Computed values

crystal & space group & theory & result \\
\hline
YIn$_{7}$Ga$_{24}$O$_{48}$ & Cm & B3LYP & theoretical band gap 3.62 eV \\
titanium(IV) carbonate (Ti(CO$_{3}$)$_{2}$) & P2$_{1}$/c & DFT-r2SCAN & depth of the self-trapped hole's level 2.13 eV; hole self-trapping energy 0.83 eV; depth of the level of a hole self-trapped on O 2.13 eV \\